* TiRh₂Ge (112) (I4/mmm, #139): r²SCAN surface energy per unit area 1.60 J/m^2
* CoMoGe (311) (F4̄3m, #216): r²SCAN surface energy per unit area 1.89 J/m^2
* SnLa₂ (105) (I4/mmm, #139): r2SCAN+rVV10 surface energy per unit area 0.97 J/m^2
* NdLaNa₂Te₄ (101) (Cm, #8): r²SCAN surface energy per unit area 0.39 J/m^2
* BiAgF₄ (112) (P4/mmm, #123): r²SCAN surface energy per unit area 0.39 J/m^2
* Be₁₀Ge₃Te₁₆ (221) (P4̄3n, #218): r2SCAN+rVV10 (remark: may be polar) surface energy per unit area 0.65 J/m^2
* Ni₁₂Sc₂Ge₇ (112̄1) (P6̄, #174), spin-restricted: r²SCAN surface energy per unit area 1.72 J/m^2
* CoFeTaTiAs₂ (100) (Pmn2₁, #31), spin-restricted: r²SCAN surface energy per unit area 2.32 J/m^2
* Sc3Cu5 (P4/mmm), (110) surface: r²SCAN surface energy per unit area 1.40 J/m^2
* Gd8AgGa7O24 (P21/c), (100) surface: r²SCAN surface energy per unit area 1.13 J/m^2
* SnCu₂Te₃ (011) (Imm2, #44): r2SCAN+rVV10 surface energy per unit area 0.49 J/m^2
* Be13Al2Si13P28 (P1), (201) surface: r²SCAN (remark: may be polar) surface energy per unit area 1.18 J/m^2
* Al₂MnB (001) (Pmmm, #47): r²SCAN surface energy per unit area 1.08 J/m^2
* La2ReO5 (I4/m), (231) surface: r2SCAN+rVV10 surface energy per unit area 1.22 J/m^2
* Ga₃InSe₅ (010) (P1, #1): r²SCAN (remark: may be polar) surface energy per unit area 0.35 J/m^2
* ordered Ba₀.₅Sr₀.₅TiO₃ (011̄2) (R3m, #160): r²SCAN (remark: may be polar) surface energy per unit area 1.22 J/m^2
* Al₂AuRh (112) (Cmme, #67): r²SCAN surface energy per unit area 1.59 J/m^2
* Cd₃Se₂S (010) (Cc, #9): r2SCAN+rVV10 surface energy per unit area 0.52 J/m^2
* La6CuW2O13Cl5 (P-1), (110) surface: r2SCAN+rVV10 (remark: perhaps lowered by a distortion) surface energy per unit area 0.88 J/m^2
* Sn₃Li₂Br₈ (201̄) (C2/m, #12): r²SCAN (remark: perhaps lowered by a distortion) surface energy per unit area 0.06 J/m^2
* Sc₂Ge₂O₇ (111) (Fd3̄m, #227): r²SCAN surface energy per unit area 1.60 J/m^2
* Ga₂ZnNi₃ (303̄1) (P6/mmm, #191), spin-restricted: r²SCAN surface energy per unit area 1.67 J/m^2
* SnZn₆O₈ (110) (Fm3̄m, #225): r²SCAN surface energy per unit area 0.72 J/m^2
* TaNa₃Se₄ (101) (P4̄2₁c, #114): r2SCAN+rVV10 surface energy per unit area 0.30 J/m^2